Computed values

Formula	Space group	System	Theory	Remark	Result
sphalerite-type CdTe	-	sodium on the cadmium site neighboring a hydrogen interstitial defect, charge 0, atom: Na with 6 Te at 2.98 to 3.62 Å and 3 Cd at 3.28 Å, part of the defect	HSE06 ΔSCF on r2SCAN geometries	such values missed their lab check, which had only other elements	Na 1s core-level binding energy shift relative to substitutional Na on the Cd site in charge state -1 1.10 eV
copper oxide Cu₂O	Pn-3m	sodium on the copper site neighboring a hydrogen interstitial defect, charge +1, atom: Na with 4 O at 2.16 to 2.33 Å, 1 H at 2.21 Å and 2 Cu at 2.59 to 2.76 Å, part of the defect	HSE06 ΔSCF on r2SCAN geometries	such values missed their lab check, which had only other elements	Na 1s core-level binding energy shift relative to substitutional Na on the Cu site in charge state 0 0.66 eV
MgO	Fm-3m	Na on Mg's site next to Sc on Mg's site, charge 0, atom: Na with 6 O at 2.19 to 2.24 Å, part of the defect	r2SCAN ΔSCF	such values missed their lab check, which had only other elements	Na 1s core-level binding energy shift relative to substitutional Na on the Mg site in charge state -1 0.51 eV; Na 1s initial-state CLS vs. Na_Mg (q = -1) 0.53 eV; core-hole screening contribution to the Na 1s binding-energy shift with respect to substitutional Na_Mg with charge -1 -0.02 eV